Simulation summary

According to HSE06 hybrid DFT, Bi2CeCs3S6 [C2/m] has a calculated lowest direct bandgap of 2.84 eV.

According to HSE06 hybrid DFT, yttrium scandate (YScO3) [P63/mmc] has a calculated lowest direct bandgap of 4.91 eV and a calculated band gap with SOC of 4.91 eV. In experiments on YScO3 (amorphous), the band gap is 6.0 eV (film).

At the r²SCAN+rVV10 level, C6H14I4N2O2Zn [P-1] shows a calculated lowest direct bandgap of 3.61 eV and a calculated band gap with SOC of 3.40 eV.

According to HSE06 hybrid DFT, CoCaP2O7 [P-1] has a calculated lowest direct bandgap of 4.96 eV.

According to HSE06 hybrid DFT, TlUH2Cl8 [P-1] has a calculated lowest direct bandgap of 3.45 eV.

According to HSE06 hybrid DFT, ZnPbCl4 [I41/amd] has a calculated lowest direct bandgap of 5.10 eV, a calculated band gap with SOC of 4.27 eV and a calculated direct band gap with SOC of 4.36 eV.

At the HSE06 hybrid DFT level, Hg2RbF [Cmcm] shows a calculated lowest direct bandgap of 1.31 eV, a calculated band gap with SOC of 0.39 eV and a calculated direct band gap with SOC of 1.24 eV.

At the HSE06 hybrid DFT level, strontium indium sulfide (SrIn2S4) [Fddd] shows a calculated lowest direct bandgap of 3.25 eV and a calculated band gap with SOC of 3.21 eV.

According to HSE06 hybrid DFT, Rb2PtBrCl3 [Amm2] has a calculated lowest direct bandgap of 3.24 eV, a calculated band gap with SOC of 3.03 eV and a calculated direct band gap with SOC of 3.03 eV.

At the r²SCAN+rVV10 level, OsAg2KCl8 [P-1] shows a calculated lowest direct bandgap of 0.21 eV and a calculated band gap with SOC of 0.06 eV.

At the HSE06 hybrid DFT level, NaOs2Br8 [P-1] shows a calculated lowest direct bandgap of 0.95 eV.

According to HSE06 hybrid DFT, ZnRb4F6 [R-3c] has a calculated lowest direct bandgap of 6.96 eV and a calculated band gap with SOC of 6.93 eV.

According to HSE06 hybrid DFT, SnSr2Se4 [P21/m] has a calculated lowest direct bandgap of 2.19 eV, a calculated band gap with SOC of 2.14 eV and a calculated direct band gap with SOC of 2.14 eV.

At the HSE06 hybrid DFT level, SiICl2 [C2/m] shows a calculated lowest direct bandgap of 4.72 eV, a calculated band gap with SOC of 4.43 eV and a calculated direct band gap with SOC of 4.60 eV.

At the HSE06 hybrid DFT level, La2CoSnO6 [P21/c] shows a calculated lowest direct bandgap of 4.31 eV and a calculated band gap with SOC of 4.30 eV.

According to HSE06 hybrid DFT, ScNpMoO6 [P42nm] has a calculated lowest direct bandgap of 1.95 eV.

According to r²SCAN+rVV10, RbSnPSe4 [P21/m] has a calculated lowest direct bandgap of 1.63 eV and a calculated band gap with SOC of 1.43 eV.

At the r²SCAN+rVV10 level, Li4I3Br [Pmn21] shows a calculated lowest direct bandgap of 5.05 eV and a calculated band gap with SOC of 4.74 eV.

At the HSE06 hybrid DFT level, Ra2UPuO6 [Fm-3m] shows a calculated lowest direct bandgap of 2.50 eV.

At the r²SCAN+rVV10 level, C28H24CoN18 [P-1] shows a calculated lowest direct bandgap of 1.66 eV.

At the HSE06 hybrid DFT level, KTlIn2Te4 [I422] shows a calculated lowest direct bandgap of 2.02 eV, a calculated band gap with SOC of 1.61 eV and a calculated direct band gap with SOC of 1.71 eV.

According to HSE06 hybrid DFT, FeAgTlBr4 [I-4] has a calculated lowest direct bandgap of 3.49 eV and a calculated band gap with SOC of 3.41 eV.

At the HSE06 hybrid DFT level, UTl2RbSe4 [P2/m] shows a calculated lowest direct bandgap of 1.18 eV.

According to HSE06 hybrid DFT, NaRuC2O6 [R-3] has a calculated lowest direct bandgap of 2.55 eV.

At the HSE06 hybrid DFT level, LuOHSe [P21/m] shows a calculated lowest direct bandgap of 3.77 eV and a calculated band gap with SOC of 3.11 eV.

According to HSE06 hybrid DFT, CmCoH4 [Cmcm] has a calculated lowest direct bandgap of 1.58 eV and a calculated band gap with SOC of 1.30 eV.

At the HSE06 hybrid DFT level, Ti2NaI6 [C2] shows a calculated lowest direct bandgap of 1.05 eV and a calculated band gap with SOC of 1.00 eV.

At the r2SCAN meta-GGA level, CsMoO2(NO3)3 [C2] shows a calculated lowest direct bandgap of 3.07 eV.

According to HSE06 hybrid DFT, PuPaSe4 [P4/mmm] has a calculated lowest direct bandgap of 1.12 eV.

At the r²SCAN+U level, CuAl6(PO4)4(OH)8·4H2O [P-1] shows a calculated lowest direct bandgap of 2.46 eV.

According to HSE06 hybrid DFT, WK3OS3Cl [Pca21] has a calculated lowest direct bandgap of 3.41 eV, a calculated band gap with SOC of 3.39 eV and a calculated direct band gap with SOC of 3.39 eV.

According to HSE06 hybrid DFT, ScCsP2SeS6 [C2] has a calculated lowest direct bandgap of 2.98 eV and a calculated band gap with SOC of 2.97 eV.